First-principles data

trigonal Pt7Zn2 in P-31m by LDA (remark: doubtful: it includes the strain energy of another functional's geometry) → energy of formation -0.26 eV/atom
monoclinic Rh5NiIn6 in P2/m by PBEsol → energy of formation -0.37 eV/atom
monoclinic NiNb2S4Se2 in C2/m, nanosheet, layer number N = 1 by rVV10 → energy of formation -0.76 eV/atom
orthorhombic GaAlNP in Pmc2_1 by OFR2 (remark: doubtful: it includes the strain energy of another functional's geometry) → energy of formation -0.67 eV/atom